DFT results

We ran r2SCAN on H/Si2/Cl (ε = +1%, p2D = 1.65×10¹³ cm⁻²) and found that its Stark shift of the gap is -31 meV, its gate voltage is -1.68 V and its capacitance-equivalent thickness is 1.73 nm.
When F|Si2|CH3 at −1% strain with 15×10¹² holes per cm² is calculated with VASP (PBE, rigid bands), the Stark shift of the gap is 17 meV and the capacitance-equivalent thickness is 1.81 nm.